Simulation summary

Calculations on NiTiGe (space group Pnma) with r2SCAN meta-GGA yield a theoretical energy band gap of 0.00 eV.